First-principles data

CdHg2SeTe2 in No. 119 by Stillinger-Weber (force field) -> atomic volume 31.9 Å³ per atom
KInO2 in No. 166 by hybrid DFT (HSE06) -> atomic volume 14.5 Å³ per atom
half-Heusler LiMgBi in F-43m by PET-OMAD-S (machine-learned potential) -> atomic volume 25.6 Å³ per atom
VS2 in No. 166, -0.8% biaxial strain in the (0001) plane by HSE06+D3(BJ) -> atomic volume 15.7 Å³ per atom
ZrIr2Zn in No. 225 by HSEsol -> atomic volume 15.2 Å³ per atom
Pb4GeSn3 in Cmm2, +3.6% uniaxial strain along [001] by DFT (r2SCAN) -> atomic volume 37.2 Å³ per atom
HfZrZn2 in No. 123 by PET-OMAD-S (machine-learned potential) -> atomic volume 17.6 Å³ per atom
TiW2O8 in P-3m1 by r2SCAN+rVV10 -> atomic volume 14.8 Å³ per atom